Computed values

Formula, Space group, observed, Functional, Remark, Calculated band gap [eV]
hexagonal aluminium monosulfide, "P63/mmc, No. 194", -, HSE06 hybrid DFT, -, 2.14
hexagonal CrBeEr3S7, "P63, No. 173", -, HSE06 hybrid DFT, 4f levels left out, 2.11
triclinic C10H20Cl3NbO2, "P-1, No. 2", -, HSE06 hybrid DFT, -, 3.38
monoclinic MgSr2BaBr8, "P2/m, No. 10", -, r²SCAN+rVV10, -, 4.48
tetragonal ZnNb4Ge, "P4/mcc, No. 124", -, r2SCAN meta-GGA, -, 0.00
rhombohedral ScYPTe, "R3m, No. 160", -, r2SCAN meta-GGA, -, 0.00
triclinic C24H32FeN8O4, "P-1, No. 2", -, r²SCAN+rVV10, -, 1.33
monoclinic Ac2NdK3Se6, "C2/m, No. 12", -, r²SCAN+rVV10, 4f levels left out, 2.57
monoclinic Mn2CoSiO4, "Cm, No. 8", -, HSE06 hybrid DFT, -, 1.40
monoclinic Sn2AuAs3, "Cc, No. 9", -, HSE06 hybrid DFT, -, 0.00
K2MgVBr6, P21/c, -, r²SCAN+U+rVV10, -, 2.69
LaBSe3, P21/c, -, r2SCAN meta-GGA, -, 1.26
BeAl2SiN4, I-42m, -, GW (G0W0@r²SCAN), -, 5.51
hexagonal sodium hydrogen phosphoramidate, "P63, No. 173", -, HSE06 hybrid DFT, -, 7.06
PdZn2In, P63/mmc, -, r2SCAN meta-GGA, -, 0.00
cubic PbAuDy, "F-43m, No. 216", -, HSE06 hybrid DFT, 4f levels left out, 0.00
trigonal AcCs3Sb2O8, "P-3m1, No. 164", -, HSE06 hybrid DFT, -, 4.57
tetragonal thallium gallium selenide, "I4/mcm, No. 140", TlGaSe2 (C2/c): band gap = 1.93 eV (indirect), HSE06 hybrid DFT, -, 0.93
orthorhombic Al9Pt2Sr3, "Immm, No. 71", -, r2SCAN meta-GGA, -, 0.00
monoclinic In2Zn4Ba3, "C2/m, No. 12", -, r2SCAN meta-GGA, -, 0.00
orthorhombic Zr2ScN3, "Immm, No. 71", -, HSE06 hybrid DFT, -, 0.00
tetragonal ZnNa2SiS4, "I-4, No. 82", -, HSE06 hybrid DFT, -, 4.42
tetragonal Ce2Li2As2O, "I4/mmm, No. 139", -, HSE06 hybrid DFT, -, 0.15
orthorhombic MnCl2·H2O, "Pnma, No. 62", -, HSE06 hybrid DFT, -, 4.89